thermal Ir ALD on Ir(111) with CpIr(butadiene) as the precursor and H2O as the co-reactant, doses: 10 Pa for 2 s then 100 Pa for 10 s, with 5 s purges by a mean-field microkinetic model on rev-vdW-DF2 (worse than guessing on published processes) (remark: this model missed its lab check; the model has no sink for the precursor's carbon, so any that stays limits growth; no sign that the precursor is stable; rests on which adsorbates are assumed to crowd each other; the precursor may go on decomposing, so the real window may end far lower; the film may be impure) -> top of the ALD temperature window over a 50 to 400 °C sweep 400 °C
Cp2MoH2/purge/O3/purge sequence for thermal ALD of Mo on Mo(321), doses: 10 Pa for 2 s then 100 Pa for 10 s, with 5 s purges by a mean-field microkinetic model on optB88-vdW//rev-vdW-DF2 (worse than guessing on published processes) (remark: this model missed its lab check; every site acts as a step edge in the model; the precursor already loosens a ligand as it lands; the model has no sink for the precursor's carbon, so any that stays limits growth; no sign that the precursor is stable; saturation is unsure, as dense layers rebuild the surface) -> top of the ALD temperature window over a 50 to 400 °C sweep 400 °C
thermal ALD of Rh on Rh(111) from RhH(CO)4, then HI, then H2, doses: 10 Pa for 2 s then 100 Pa for 10 s then 100 Pa for 10 s, with 5 s purges by a mean-field microkinetic model on r2SCAN+rVV10//rev-vdW-DF2 (worse than guessing on published processes) (remark: this model missed its lab check; the model has no sink for the precursor's carbon, so any that stays limits growth; no sign that the precursor is stable; the slab's lower magnetic state isn't used; near this end, growth that counts as self-limited may still rise with the dose) -> top of the ALD temperature window over a 50 to 400 °C sweep 100 °C
thermal ALD of Ru on Ru(0001) from RuCp2, then O2, then CH3OH, doses: 10 Pa for 2 s then 100 Pa for 10 s then 100 Pa for 10 s, with 5 s purges by a mean-field microkinetic model on rev-vdW-DF2 (worse than guessing on published processes) (remark: this model missed its lab check; the model has no sink for the precursor's carbon, so any that stays limits growth; no sign that the precursor is stable; rests on which adsorbates are assumed to crowd each other; the precursor may go on decomposing, so the real window may end far lower; the film may be impure) -> top of the ALD temperature window over a 50 to 400 °C sweep 400 °C
thermal ALD of MoSi2 on Si-terminated tetragonal MoSi2(112) from Mo(C6H6)2, then Si3H8, doses: 10 Pa for 2 s then 100 Pa for 10 s, with 5 s purges by a mean-field microkinetic model on optB88-vdW//rev-vdW-DF2 (worse than guessing on published processes) (remark: this model missed its lab check; the model has no sink for the precursor's carbon, so any that stays limits growth; no sign that the precursor is stable; saturation is unsure, as dense layers rebuild the surface) -> top of the ALD temperature window over a 50 to 400 °C sweep 400 °C